{"formula": "CeMg₂TiN₄", "sg": "No. 31", "xc": "r²SCAN", "mean atomic volume [Å3/atom]": 13.5}
{"formula": "C₈H₈CdN₆S₂", "sg": "No. 14", "xc": "r2SCAN+SOC", "spin splitting ΔEVB [meV]": 0.00, "valence-band spin-splitting coefficient α [eV Å]": 0.00, "conduction band spin-splitting energy [meV]": 0.00, "conduction-band spin-splitting coefficient α [eV Å]": 0.00}
{"formula": "Y₄PdGa₁₂", "sg": "No. 229", "xc": "r²SCAN", "shear modulus of elasticity [GPa]": 58.7, "Young's modulus [GPa]": 144, "Poisson coefficient": 0.22, "ρ [g/cm^3]": 6.83, "bulk modulus [GPa]": 86.4, "AU": 0.00}
{"formula": "Ca₃Cd₂O₅", "sg": "No. 12", "xc": "r²SCAN", "avg. Bader charge (Ca) [e]": 1.54, "avg. Bader charge (Cd) [e]": 1.19, "avg. Bader charge (O) [e]": -1.40}